| compound | space group | theory | remark | top optical phonon [cm-1] |
|---|---|---|---|---|
| Ti4MnRh3 | P4/mmm | PBEsol | without LO-TO splitting | 347 |
| ScInAl2N4 | C2/m | PBEsol | without LO-TO splitting | 652 |
| Pt2Zn4AlSi | P-6m2 | PBEsol | without LO-TO splitting | 388 |
| MgCoZn12 | C2/m | PBEsol | without LO-TO splitting | 311 |